Calculated properties

| compound | system | method | remark | isotropic HFCC (73Ge) of the atom with the largest spin population, charge state 0 [MHz] |
|---|---|---|---|---|
| interstitial H at the interface between SiO2 and Si0.5Ge0.5(001) strained to the Si lattice | amorphous SiO2 layer, 0.6 Å away from interface 1, bonded to 2 silicon atom(s) when the charge is +1 and 1 when it is -1 | HSE06 | one site in one model; its rebonding leaves an atom further out short of a bond; this method missed its lab check | -99.7 |